Calculated properties

Crystal, System, Functional, Remark, Result
amorphous SiO2 with 4.1 OH per nm², "reaction O-H* + O-Mn(iPr-amd)* → (O)2Mn* + HiPr-amd (later ligand exchange; following O-H* + Mn(iPr-amd)2 → O-Mn(iPr-amd)* + HiPr-amd; the grafted Mn is bonded to one O and one OH of the surface; iPr-amd = N,N'-diisopropylacetamidinato), 1.45 nm² cell", rev-vdW-DF2//r²SCAN+rVV10, r2SCAN+rVV10 missed its lab check on barriers; a second program differs on some of this step's energies; one patch of a glass that a learned potential made, "barrier height 0.11 eV; reverse activation energy from the adsorbed products 0.52 eV; overall barrier height, largest energy difference between any state and a later, higher one, counting desorption 1.67 eV"
hydroxylated m-HfO₂(001) (7.6 μ-OH per nm²), "band of the Hf-O stretch of OH bonded to three Hf (one mode per cell) at the reacting site after the step O-H* + HfCl4 → O-HfCl3* + HCl, cell area 1.1 nm²", GGA-PBEsol, "not checked against measurements; the product may have lower forms; less sure, as it couples to atoms that were held; rough, from few k-points", "I_IR per cell (in-plane, x + y) 98 km/mol"